DFT results

Mo on free-standing pristine 1L h-BN under +4% biaxial strain (tensile), relaxed adsorbed position, 72 atoms per periodic cell of the sheet | r2SCAN+rVV10 | highest filled level relative to the vacuum (on the atom's side) -4.26 eV | lowest empty level relative to the vacuum (on the atom's side) -1.53 eV
single Pt atom on freestanding pristine monolayer MoSe2 in the 1H phase, relaxed adsorbed position, 81 atoms per periodic cell of the sheet | HSE06+rVV10 on r2SCAN+rVV10 geometries | highest filled level relative to the vacuum (on the atom's side) -5.71 eV | lowest empty level relative to the vacuum (on the atom's side) -3.79 eV
lone Bi adatom on a suspended h-BN sheet, one layer thick, with a tetravacancy of one N and its three neighbours, its 6 edge atoms replaced by O, relaxed adsorbed position, 68 atoms per periodic cell of the sheet | HSE06+rVV10 on r2SCAN+rVV10 geometries | highest filled level relative to the vacuum (on the atom's side) -5.07 eV | lowest empty level relative to the vacuum (on the atom's side) -2.46 eV
Rh adatom on free-standing 1L 1H-MoS2 with a V_Mo + 3V_S defect complex of adjacent sites, cut from the upper face, deposited from above, final relaxed position, 77 atoms in the periodic sheet | r2SCAN+rVV10 | highest filled level relative to the vacuum (on the atom's side) -5.76 eV | lowest empty level relative to the vacuum (on the atom's side) -5.34 eV
Mo single atom on pristine 1T-phase SnS2 monolayer, free-standing, relaxed adsorbed position, 48 atoms per periodic cell of the sheet | r2SCAN+rVV10 (remark: the spin state depends on the k-mesh) | highest filled level relative to the vacuum (on the atom's side) -5.33 eV | lowest empty level relative to the vacuum (on the atom's side) -5.07 eV
one Ir atom on a free-standing 1H-WS2 sheet with an isolated W vacancy, relaxed adsorbed position, 80 atoms per periodic cell of the sheet | r2SCAN+rVV10 | highest filled level relative to the vacuum (on the atom's side) -5.29 eV | lowest empty level relative to the vacuum (on the atom's side) -4.75 eV
one Mo atom on free-standing monolayer 1H-WSe2 with O in place of one Se of the upper face, where it lands from above, in a periodic sheet of 81 atoms | HSE06+rVV10 on r2SCAN+rVV10 geometries | highest filled level relative to the vacuum (on the atom's side) -4.22 eV | lowest empty level relative to the vacuum (on the atom's side) -3.61 eV
free-standing monolayer 1H-WSe2 with a vacancy of one W and three of its Se neighbours (cut from the upper face), in a periodic sheet of 77 atoms | HSE06+rVV10 on r2SCAN+rVV10 geometries | highest filled level relative to the vacuum (upper face) -5.39 eV | lowest empty level relative to the vacuum (upper face) -4.20 eV